- tetragonal ZnPbO2 in P4mm, #99: rev-vdW-DF2 (remark: doubtful) harmonic average of the effective mass of holes over crystal directions 0.871 m_e
- monoclinic HfTiO4 in P2/c, #13, ε_biax = -0.8% in the (001) plane: PBE lattice parameter a 4.747 Å, b lattice parameter 5.576 Å, c-axis length 5.114 Å, mass density 7.133 g/cm³, avg. NN distance rNN 1.938 Å, smallest first-neighbour distance of hafnium 2.036 Å [measured: unstrained HfTiO4 (Pbcn): density = 7.21 g/cm³]
- hexagonal IrPtAu2 in P-6m2, #187: LDA ΔEf 0.25 eV atom⁻¹
- trigonal V2CN in P-3m1, #164: PBEsol mean atomic volume 8.7 Å3/atom